Simulation summary

1. the gas-phase reaction Ni(EtCp)2 + H2 → Ni(EtCp)H + EtCpH: ωB97M(2)//PBE0-D3(BJ) (remark: not checked against measurements) reaction enthalpy at 298 K 188.2 kJ/mol
2. gas-phase reaction SeH(NHtBu) → Se + tBuNH2: ωB97M-V//PBE0-D3(BJ) (remark: not checked against measurements) reaction enthalpy at 298 K 111.0 kJ/mol, Gibbs energy of reaction at 298 K and 1 bar 74 kJ/mol, Gibbs energy of reaction at 500 K and 1 bar 48 kJ/mol, Gibbs energy of reaction at 700 K and 1 bar 23 kJ/mol
3. gas-phase reaction TaCl4(OtBu) → TaCl4(OH) + Me2C=CH2: ωB97M-V//PBE0-D3(BJ) (remark: not checked against measurements) reaction enthalpy at 298 K 96.0 kJ/mol, Gibbs energy of reaction at 298 K and 1 bar 42 kJ/mol, Gibbs energy of reaction at 500 K and 1 bar 3 kJ/mol, Gibbs energy of reaction at 700 K and 1 bar -36 kJ/mol
4. gas-phase reaction SiH3(NSi2H6) + HF → SiH2F(NSi2H6) + H2, NSi2H6: disilylamido: r2SCAN-D4//PBE0-D3(BJ) reaction enthalpy at 298 K -142.2 kJ/mol
5. the gas-phase reaction Al(CH3CH(CH2)CH3)Br2 → Al(CH3CHCH2)Br2 + CH3: r2SCAN+rVV10//PBE0-D3(BJ) (remark: not checked against measurements) reaction enthalpy at 298 K 290.8 kJ/mol
6. the gas-phase reaction Ir(CH2CHCHCH2)Cp → Ir(CH2CHCHCH2) + Cp: ωB97M(2)//PBE0-D3(BJ) (remark: not checked against measurements) reaction enthalpy at 298 K 564.5 kJ/mol
7. bimolecular gas-phase insertion step SiCl2 + MoO2I2 → MoO2(SiCl2I)I: ωB97M-V//ωB97X-D3(BJ) (remark: this method missed its lab check on transition metals' reaction enthalpies; a species has a lower, rearranged form) reaction enthalpy at 298 K -97.2 kJ/mol, Gibbs energy of reaction at 100 °C and 1 bar -35.7 kJ/mol, Gibbs energy of reaction at 200 °C and 1 bar -17.9 kJ/mol, Gibbs energy of reaction at 300 °C and 1 bar -0.1 kJ/mol, Gibbs energy of reaction at 400 °C and 1 bar 17.7 kJ/mol
8. gas-phase reaction AlF2I → AlF2 + I: ωB97M-V//PBE0-D3(BJ) (remark: not checked against measurements) reaction enthalpy at 298 K 332.1 kJ/mol
9. formation of OsO2(SiH3O)(OH) from OsO4 and SiH4 via gas-phase addition: CCSD(T)//ωB97X-D3(BJ) (remark: not checked against measurements) reaction enthalpy at 298 K -180.3 kJ/mol
10. TiBr4 + BH3 → TiHBr3 + BH2Br (gas-phase ligand exchange): PBE0-D3(BJ)//ωB97X-D3(BJ) (remark: not checked against measurements) reaction enthalpy at 298 K 85.4 kJ/mol
11. the gas-phase oxidative addition Ru(CO)4 + SiH2Cl2 → RuH(SiHCl2)(CO)4: CCSD(T)//ωB97X-D3(BJ) (remark: the same calculation in ωB97M-V missed its lab check on transition metals' reaction enthalpies) reaction enthalpy at 298 K -158.3 kJ/mol
12. the gas-phase ligand exchange WOF4 + Si2H6 → WH(O)F3 + SiH3SiH2F: CCSD(T)//ωB97X-D3(BJ) (remark: not checked against measurements) reaction enthalpy at 298 K 14.1 kJ/mol
13. gas-phase reaction Ir(MeCp)(cod) → IrH(cod) + cyclo[C(CH2)CHCHCHCH], cod: 1,5-cyclooctadiene: PBE0-D3(BJ) (remark: not checked against measurements) reaction enthalpy at 298 K 368.2 kJ/mol, reaction entropy at 298 K and 1 bar 190 J/(mol K)
14. gas-phase reaction Hdmap → CH3CHCHN(CH3)CH3 + H2O, Hdmap: 1-dimethylamino-2-propanol: rev-vdW-DF2//PBE0-D3(BJ) (remark: not checked against measurements) reaction enthalpy at 298 K 34.6 kJ/mol
15. the gas-phase abstraction MoOF4 + CH3 → MoOF3 + CH3F: CCSD(T)//ωB97X-D3(BJ) (remark: the same calculation in ωB97M-V missed its lab check on transition metals' reaction enthalpies) reaction enthalpy at 298 K -28.9 kJ/mol
16. the gas-phase reaction V(NiPr2)4 → V(NHiPr)(NiPr2)3 + propene: ωB97M-V//PBE0-D3(BJ) (remark: not checked against measurements) reaction enthalpy at 298 K 22.9 kJ/mol, Gibbs energy of reaction at 298 K and 1 bar -38 kJ/mol, Gibbs energy of reaction at 500 K and 1 bar -81 kJ/mol, Gibbs energy of reaction at 700 K and 1 bar -123 kJ/mol
17. the gas-phase ligand exchange Rh(cod)Cp + AlH3 → RhH(cod) + AlH2Cp, cod: 1,5-cyclooctadiene: ωB97M-V//ωB97X-D3(BJ) (remark: not checked against measurements) reaction enthalpy at 298 K 124.0 kJ/mol, Gibbs energy of reaction at 100 °C and 1 bar 107.2 kJ/mol, Gibbs energy of reaction at 200 °C and 1 bar 102.5 kJ/mol, Gibbs energy of reaction at 300 °C and 1 bar 97.8 kJ/mol, Gibbs energy of reaction at 400 °C and 1 bar 93.1 kJ/mol
18. gas-phase reaction SiH3(iPr) → SiH2 + C3H8: ωB97M-V//PBE0-D3(BJ) reaction enthalpy at 298 K 214.8 kJ/mol, Gibbs energy of reaction at 298 K and 1 bar 170 kJ/mol, Gibbs energy of reaction at 500 K and 1 bar 140 kJ/mol, Gibbs energy of reaction at 700 K and 1 bar 111 kJ/mol
19. gas-phase reaction Zr(OMe)4 + HF → ZrF(OMe)3 + MeOH: PBE0-D3(BJ) (remark: not checked against measurements) reaction enthalpy at 298 K -47.5 kJ/mol, reaction entropy at 298 K and 1 bar 24 J/(mol K)
20. the gas-phase reaction MoCl5 + HF → MoFCl4 + HCl: PBE0-D3(BJ) (remark: not checked against measurements) reaction enthalpy at 298 K -4.8 kJ/mol, reaction entropy at 298 K and 1 bar 10 J/(mol K)
21. the gas-phase reaction Co(iPr-amd)2 → Co(iPr-amd)(CH3) + CH3CH(CH3)NCNCH(CH3)CH3, iPr-amd: N,N'-diisopropylacetamidinate: ωB97M(2)//PBE0-D3(BJ) (remark: not checked against measurements) reaction enthalpy at 298 K 247.4 kJ/mol
22. gas-phase reaction Ni(EtCp)2 + NH3 → Ni(EtCp)(NH2) + EtCpH: r2SCAN-D4//PBE0-D3(BJ) (remark: not checked against measurements) reaction enthalpy at 298 K 124.3 kJ/mol
23. the gas-phase reaction CH2CHCHCO → CH2CHCH + CO: PBE0-D3(BJ) (remark: not checked against measurements; a species has a lower, rearranged form) reaction enthalpy at 298 K 293.6 kJ/mol, reaction entropy at 298 K and 1 bar 161 J/(mol K)
24. gas-phase reaction cyclo[CH2CH2CH2CH2CH2CH2] → cyclo[CH2CH2CH2CH2CH2CH] + H: r2SCAN-D4//PBE0-D3(BJ) reaction enthalpy at 298 K 388.3 kJ/mol